| compound | space group | case | theory | remark | result |
|---|---|---|---|---|---|
| low-density amorphous InGaZnO4 (4.75 g/cm³) | - | O atom (bonded to 1 Ga and 2 Zn; to 1 In, 1 Ga and 1 Zn without the defect; 3.16 Å from the defect) at an O vacancy holding one H (charge -1; as H on metal; the missing O was bonded to 2 In and 1 Ga; nearest metals Ga at 1.9 Å, In at 2.0 Å, In at 3.1 Å, Zn at 3.1 Å and In at 3.8 Å) | HSE06 on r2SCAN geometries | such values missed their lab check; a learned potential made the glass; it may ionize in a larger cell; metals trap two of the electrons, and in HSE06 such forms are almost never as stable as charge +1 | quadrupole coupling C_Q of ¹⁷O 4.21 MHz |
| zinc-blende InP | F-43m | Nb on In's site, charge +2, no free-carrier scattering, 1e20 defects/cm³ | r2SCAN + T-matrix and Boltzmann transport | this method missed its lab check on dopants that give free carriers | lattice thermal conductivity at 300 K (with only the defect's mass change) 56.8 W/(m K) |
| superlattice of alternating (001) layers of perovskite SrTiO3 and BaTiO3 | - | 2 and 2 cation planes in turn, stress-free, space group Cm, pseudocubic axes a ≤ b | DFT-LDA | the same calculation in r2SCAN+rVV10 missed its lab check; the cell is polar, so this may be a frozen ferroelectric's response; its symmetry isn't settled; omits the quantum motion that keeps real SrTiO3 non-polar | soft-mode frequency along a 97 cm-1; soft-mode frequency along b 97 cm-1; soft-mode frequency along c 102 cm-1; soft-mode share of the ionic permittivity along a 0.49; soft-mode share of the ionic permittivity along b 0.49; soft-mode share of the ionic permittivity along c 0.58 |
| WC-type NbN | P-6m2 | - | r2SCAN + Boltzmann transport with electron-phonon scattering | this method missed its lab check on Hall coefficients for a constant mean free path | ordinary weak-field Hall coefficient at 295 K (negative if electron-like) (field along a) 129 ×10⁻¹⁰ m³/C; ordinary weak-field Hall coefficient at 295 K (negative if electron-like) (field along c) 95.2 ×10⁻¹⁰ m³/C; ordinary weak-field Hall coefficient at 295 K (negative if electron-like) (averaged over directions) 118 ×10⁻¹⁰ m³/C; phonon-limited Hall mobility at 295 K (from the means over directions) 290 cm²/(V s) |
| amorphous InGaZnO_x (In/Ga/Zn molar ratio 4/1/1) | - | Zn atom (neighbours O at 1.93, 1.98, 2.01 and 2.08 Å; H at 1.70 Å; nearest metal In at 2.92 Å; 1.7 Å from the defect) at interstitial H (charge 0; as H on metal; nearest metals Zn at 1.7 Å, In at 2.5 Å, In at 2.7 Å, Zn at 2.9 Å and In at 3.1 Å) | HSE06 on r2SCAN geometries | a learned potential made the glass; the structure isn't a minimum in HSE06; the isotropic part lacks core polarization; this form is never the stable one in HSE06 | isotropic ⁶⁷Zn hyperfine coupling -51.0 MHz; principal ⁶⁷Zn hyperfine value (smallest in size) -35.6 MHz; principal ⁶⁷Zn hyperfine value (middle in size) -51.3 MHz; principal ⁶⁷Zn hyperfine value (largest in size) -66.0 MHz |
| amorphous In-Ga oxide (In:Ga = 1:1) | - | O atom (bonded to 3 In and 1 Ga; to 2 In and 1 Ga without the defect; 3.09 Å from the defect) at an O vacancy holding two H (charge +2; as one H on metal and a hydroxyl; the missing O was bonded to 1 In and 2 Ga; nearest metals In at 2.0 Å, Ga at 2.2 Å, Ga at 2.2 Å, Ga at 3.2 Å and In at 3.3 Å) | HSE06 on r2SCAN geometries | such values missed their lab check; a learned potential made the glass; the structure isn't a minimum in HSE06 | quadrupole coupling C_Q of ¹⁷O 2.37 MHz |
| neutral Fe atom interacting with a neutral Se atom in vacuum | - | state: lowest found, ratio: interaction energy / unscreened nuclear repulsion energy | scalar-relativistic r2SCAN | not checked against measurements | screening function (0.6 Å apart) 0.0373; screening function (0.7 Å apart) 0.0257; screening function (0.8 Å apart) 0.0176; screening function (0.9 Å apart) 0.0120; screening function (1 Å apart) 0.00798; screening function (1.1 Å apart) 0.00542 |
| clean Mo(110) | - | ordered monolayer of the phosphonic acid C8H19O3P (R-PO(OH)2 → RPO3H* + ½ H2, R = octyl), packing density 4.09 molecules/nm², 2 per supercell | optB88-vdW on rev-vdW-DF2 geometries | not checked against measurements; noisy by about 0.05 eV | work function of the uncoated surface 4.86 eV |
| O interstitial in amorphous In-Zn-O (In:Zn = 5:1) | - | site relaxing to a peroxide at q = 0, first O: d(O–In) = 2.11, 2.27 Å, second O: d(O–Zn) = 2.15 Å, d(O–In) = 2.23, 2.23 Å | HSE06 hybrid DFT | a learned potential made the glass; not checked against measurements, and a related check on crystals missed; a single hole may be bound too weakly; one site in one model | transition level below conduction band (0/-1) -0.41 eV; transition level below conduction band (-1/-2) 1.00 eV; transition level above valence band (0/-1) 2.33 eV; transition level above valence band (-1/-2) 0.91 eV |
| cleavage of the SiF2-Si backbond by HF2⁻ in water on an edge of the H-capped Si10 cage model of Si(100) | - | 3 added explicit waters, c(etchant) = 1 mol/L, along the associative path | r2SCAN-D4/SMD//B3LYP-D4 | this method missed its lab check | Gibbs energy of the reactant complex relative to the separated reactants (25 °C) 23.0 kJ/mol; Gibbs energy of the first transition state relative to the separated reactants (Si-F forms, 25 °C) 26.7 kJ/mol; Gibbs energy of the first intermediate relative to the separated reactants (adduct, 25 °C) 0.8 kJ/mol; Gibbs energy of the second intermediate relative to the separated reactants (with the bond broken and a new group on the center, 25 °C) 34.5 kJ/mol; Gibbs energy of the third transition state relative to the separated reactants (H transfer, 25 °C) 29.0 kJ/mol; Gibbs energy of the product complex relative to the separated reactants (25 °C) -114.2 kJ/mol |
| the gas-phase dissociative electron attachment e⁻ + RuCl(NH2) → Ru(NH2) + Cl⁻ | - | - | PBE0-D3(BJ)//ωB97X-D3(BJ) | not checked against measurements | thermochemical threshold energy at 0 K 0.61 eV |
| Ia-3 In2O3 containing 1.9×10²¹ W atoms/cm³ in place of 6.25% of the In atoms | - | periodically repeated neutral dopants, site with 6 O neighbors and point symmetry 2, r2SCAN lattice constants of the pristine host, no SOC | TASK on r2SCAN geometries | the same calculation in HSE06 missed its lab check; another form is close in energy, and other methods may prefer it | rise of the absorption edge (undoped host with as many electrons in rigid bands) 1.623 eV; optical effective mass (undoped host with as many electrons in rigid bands) 0.461 m_e; unscreened plasma energy (undoped host with as many electrons in rigid bands) 2.39 eV |